First-principles data

Within r2SCAN+rVV10, Ba2CeCdSe5 (barium cerium cadmium selenide) [Cmc21] is found to have an avg. Bader vol. (Ba) of 27.2 Å^3, an avg. Bader vol. (Ce) of 19.8 Å^3, an avg. Bader vol. (Cd) of 20.8 Å^3 and an avg. Bader vol. (Se) of 34.8 Å^3.